DFT-PBEsol gives Na2MgSnSe4 (I-42m, tetragonal) a theoretical E_gap of 1.52 eV.
G0W0 with spin-orbit coupling gives SrPdS2 (I41/amd, tetragonal) a theoretical E_gap of 1.85 eV.
DFT-r2SCAN gives Ga16BiAs15 (I-43m) a cell volume per atom of 23.2 Å3/atom.
DFT-r2SCAN predicts that MnSn (P63/mmc, hexagonal) has a G-modulus of 30 GPa and an E-modulus of 79 GPa.
r²SCAN+rVV10 gives Na2Ge2Se5 (Pna21, orthorhombic) a G-modulus of 13 GPa and an E-modulus of 32 GPa.
DD-r²SCANH with spin-orbit coupling gives MoAs2Te2 (P3m1) an excess of the smallest direct bandgap over the fundamental bandgap at the DD-r2SCANH level of 0.30 eV.
r²SCAN+rVV10 gives the AgAuSc2O4(0 1 0) surface (Pbcm, orthorhombic) an E_vac − E_VBM of 5.41 eV.
r²SCAN+rVV10 predicts that Li3GaC3 (P-3m1) has a maximum atomic magnetic moment μ_max of 0.05 μ_B, a net magnetization of 0.05 T and a modulus of the electron spin polarization P(EF) of 27 %.
DFT-r2SCAN predicts that Hf5Re3Hg3 (P4/nmm, tetragonal) has a ΔEf of -0.28 eV atom⁻¹.
r²SCAN+rVV10 predicts that the (110) surface of Ag2Ga2Te3Se (C2) has an E_surf of 0.42 J/m^2.
DFT-HSE06 predicts that Ca4PbS5 (I4/m, tetragonal) has a theoretical minimum direct band gap of 2.99 eV and a theoretical band gap with SOC of 2.37 eV.
DFT-HSE06 predicts that Li4Sr4Sb3As (P63/mmc) has a theoretical minimum direct band gap of 1.50 eV and a theoretical band gap with SOC of 1.31 eV.
DFT-r2SCAN gives the HfTaC2(1 0 0) surface (Fd-3m, cubic) an electron work function of 3.40 eV.
DFT-r2SCAN predicts that MgFeGe2 (Pbam, orthorhombic) has a compression modulus of 76 GPa.
DFT-r2SCAN predicts that MgO (P3m1, trigonal) has a density of 3.50 g/cm³ and a cohesive energy (E_coh) of 5.18 eV atom⁻¹. As measured, MgO (Fm-3m) has a cohesive energy of 1000 kJ/mol (not a direct heat of vaporisation). As measured, MgO (magnesia, Fm-3m) has a density of 3.58 g/cm³.
HSEsol predicts that CaAg5BeAl5Te12 (C2, monoclinic) has a theoretical E_gap of 2.03 eV.
DFT-r2SCAN gives Lu3Mg2GaGe2O12 (P1, triclinic) a compression modulus of 195 GPa.
DFT-r2SCAN predicts that TaIr2Ga2 (I4/mmm, tetragonal) has a compression modulus of 181 GPa.
PET-OMATPES, in a cluster expansion on structures that the potential relaxed and DFT didn't predicts that B-site ordered inverse spinel NiFe2O4 (P4122, tetragonal) (pair: Fe Ni) has a chemical ordering energy from a cluster expansion fitted to a machine-learning potential of 38 meV per atom.
DFT-r2SCAN gives Co4Ge5 (P-4c2) a ΔEf of -0.02 eV atom⁻¹.
r²SCAN+rVV10 predicts that Mg2ZnBeTe4 (I-4, tetragonal) has a density of 4.53 g/cm³, an energy above the lowest-energy combination of other phases of 28 meV per atom and a cohesive energy (E_coh) of 3.14 eV atom⁻¹.
DFT-r2SCAN predicts that NaGdCd10O8S4 (P1) has a density of 5.70 g/cm³, an energy above the lowest-energy combination of other phases of 148 meV per atom and a cohesive energy (E_coh) of 3.34 eV atom⁻¹.
DFT-r2SCAN gives the Fe2GaB2(0 1 0) surface (Cmcm, orthorhombic) an electron work function of 4.53 eV.
r²SCAN+rVV10 predicts that W3C15As2O15 (P-1, triclinic) has a net spin moment of 0.00 μB per atom.
DFT-r2SCAN gives the MgZn2O3(11-20) surface (P61, hexagonal) an E_vac − E_VBM of 5.75 eV.
DFT-r2SCAN gives the Cs3GdSc2O6(0 0 1) surface (C2/m, monoclinic) (remark: may be polar) an E_surf of 1.81 J/m^2.
DFT-r2SCAN gives Zr7Co4As8 (F-43m, cubic) a cell volume per atom of 19.4 Å3/atom.
r²SCANh gives Zn24Se6S17 (Pm) a theoretical minimum direct band gap of 2.86 eV, a density of 4.50 g/cm³ and an energy above the lowest-energy combination of other phases of 41 meV per atom.
r²SCAN+rVV10, against HSE06's band edges gives beryllium-site lithium (Li_Be) in ZnBe3Se3S (Pmn21, orthorhombic) an EA − EV of 0.58 eV, an energy separation between the deepest defect level and the nearest band edge of 0.58 eV, a peak position of the acceptor luminescence band of 3.14 eV and a classical carrier capture barrier ΔEb of 11.46 eV.
DFT-r2SCAN predicts that the TiTa3Si2(0 1 2) surface (F222, orthorhombic) has an E_surf of 2.63 J/m^2.
DFT-r2SCAN gives YCuO3 (C2/m, monoclinic) (non-spin-polarized) a ΔEf of -2.29 eV atom⁻¹.
DFT-r2SCAN gives the Rb2MgHfO2F4(1 1 0) surface (P4/mmm, tetragonal) an E_surf of 0.96 J/m^2.